compound; symmetry; system; theory; remark; result
B2 CoFe; Pm-3m; +1.2% biaxial strain in the (110) plane; MACE-MPA-0 (machine-learned potential); without LO-TO splitting; highest phonon wavenumber at q = 0 (without LO–TO splitting) 226 1/cm
nickel germanide (NiGe); P2₁3; in the unit cell of RhGe; rMS-RPBEl; doubtful: the average over energy may be far from the value at the Fermi level itself, and can even change the other way; average DOS within approximately ±0.2 eV of the Fermi level 0.486 states/eV per atom
PbRaSe₂; R3̄m; -; HISS; -; lowest zone-center optical phonon frequency (negative if imaginary) 29.89 1/cm
V2C; R-3m; on the lattice of Mo2C; r²SCAN; -; "average DOS within approximately ±0.2 eV of the Fermi level 0.971 states/eV per atom; average vF 1.926 10⁵ m/s; Drude ħω_p (rms average over x, y and z) 2.482 eV; unscreened plasma energy in the basal plane 2.304 eV; ωp ∥ c 2.805 eV; direction-averaged ρλ 15.05 10⁻¹⁶ Ω m²"
SnPb₃SeS₃; Cm; -; r²SCAN; -; "largest normal-mode wavenumber at the simulation cell's Brillouin-zone center 217.2 1/cm; mixing enthalpy with respect to C2/m Pb₃SnS₄ and C2/m Pb₃SnSe₄ 3.879 meV per atom"
GaAl₃Ca₄O₁₀; C2/m; -; r²SCAN; -; formation enthalpy -3.11 eV per atom
CrTaAs2; P-3m1; -; GGA-PBEsol; -; "average DOS within approximately ±0.4 eV of the Fermi level 0.653 states/eV per atom; modulus of rigidity (Hill average) 74.30 GPa; VRH Young's modulus 188.7 GPa; C11 190.1 GPa; C12 86.98 GPa; C13 120.4 GPa"
Hg₂Cu₄SiGeS₈; Pm; uniaxial strain ε = +0.5% along [100]; HSE; without LO-TO splitting; highest phonon wavenumber at q = 0 (without LO–TO splitting) 515 1/cm